{"compound": "ZnWF6", "space_group": "R-3, No. 148", "method": "HSE06", "largest magnitude of the magnetisation integrated over one W-centred atomic sphere [μB]": 0.96}